First-principles data

- Ga₃P₂Rh (P6₃/mmc): r²SCAN+rVV10 mass per unit volume 6.12 g cm⁻³, energy relative to competing phases 368 meV atom⁻¹, cohesive energy E_c 3.89 eV atom⁻¹, N(E_F) 0.30 per eV per atom